Calculated properties

Crystal  System  Method  Remark  Result
fluorinated monoclinic HfO₂(1̄11) with 18.3 F per nm², after 4.6 exchanges per nm² of O for 2 F  one impact of a neutral 50 eV Ar atom, θ = 0°, aim point 0.1 Å from the topmost Hf atom, impact parameters 1.35 Å to F at 1.2 Å above the top and 1.67 Å to F at 1.0 Å above the top, T = 0 K, depth positive below the host's topmost atom and negative above  r2SCAN molecular dynamics  one trajectory, not a mean  slab KE at t = 0.8 fs 0.00 eV; slab KE at t = 5 fs 0.00 eV; slab KE at t = 9.2 fs 0.01 eV; slab KE at t = 13.5 fs 0.27 eV; slab KE at t = 18.1 fs 3.32 eV; slab KE at t = 23.7 fs 14.41 eV
reconstructed bare β-Si₃N₄(0001)  one impact of a neutral 25 eV Ar atom, perpendicular impact on a slab at 0 K, lateral offsets of 1.78 Å from N lying 0.8 Å below the uppermost host atom and 0.46 Å from Si lying 1.9 Å below it, depth negative above that atom  r2SCAN molecular dynamics  one trajectory, not a mean  slab KE at t = 1.2 fs 0.00 eV; slab KE at t = 7.1 fs 0.00 eV; slab KE at t = 13.1 fs 0.03 eV; slab KE at t = 19.2 fs 0.36 eV; slab KE at t = 26.4 fs 2.53 eV; slab KE at t = 28.3 fs 4.22 eV
bare Cu(100) surface  one impact of a neutral 25 eV Ar atom, 0° off-normal, 0 K slab, initial line of flight 0.95 and 1.75 Å from two Cu atoms of the top layer, depth z positive into the slab from the outermost host atom  r2SCAN molecular dynamics  one trajectory, not a mean  slab KE at t = 195.4 fs 5.70 eV
GaN(0001), with three Cl for every four top Ga atoms  one impact of a neutral 25 eV Ar atom, incident along the normal, aimed at a point 0.1 Å from the middle of the widest gap between the top atoms, on a line that passes 0.89 Å from Ga 0.1 Å below the top and 0.96 Å from N 0.7 Å below the top, slab at 0 K, depths below the host's highest atom, negative above it  r2SCAN molecular dynamics  one trajectory, not a mean  slab KE at t = 237 fs 10.87 eV; slab KE at t = 278.4 fs 8.35 eV